InGa2Te4 (I-4), neutral V_Te, 35-atom supercell, referenced to the pure elements | MS0 (remark: doubtful: it includes the strain energy of another functional's geometry) | E_f: -1.0 eV
IrCoCu2Al6 (P3m1), neutral Cu_Co, 40-atom supercell, referenced to the pure elements | LDA (remark: doubtful: it includes the strain energy of another functional's geometry) | E_f: 0.6 eV
Sr2GeNAs(010) slab (P2_1/m), thickness t = 3.9 Å | LDA | conduction band minimum below the vacuum level: 2.8 eV
CoCuSn4(101) slab (P4/mmm), thickness t = 14.4 Å | LDA | calculated energy gap: 0.0 eV